DFT results

| Compound | System | Theory | Remark | Binding energy (positive if they attract) (Fermi level at the host's own trapped hole's level) [eV] |
|---|---|---|---|---|
| m-HfO2 | S_{O}-V_{O} complex | HSE | S_O–v_O(+8) is lower with its parts further apart; S_O–v_O(+8) has rearranged away from the named sites; S_O–v_O(+8) may not be converged; the host may rearrange around S_O–v_O(+8); S_O(+8) may not be converged; a level of S_O–v_O may be missing | -2.49 |